Computed values

Formula & Symmetry & Method & Result \\
\hline
Heusler InAu$_{2}$U & - & GGA-PBEsol & ħω_p for each spin channel 1.5 eV; Fermi-level DOS for each spin direction 0.94 per eV per atom; electron–phonon coupling constant λ for each spin channel 0.27; transport EPC parameter in each spin channel 0.34 \\
TiYGe & I4/mmm & GGA-PBEsol & spin-resolved plasma frequency (majority channel) 2.4 eV; majority-spin density of states at the Fermi level 0.41 per eV per atom; EPC constant λ (majority spin) 0.49; electron–phonon transport coupling constant λ$_{tr}$ for majority-spin carriers 0.51; minority-spin plasma energy 1.7 eV; N(E$_{F}$) for minority spin 0.65 per eV per atom \\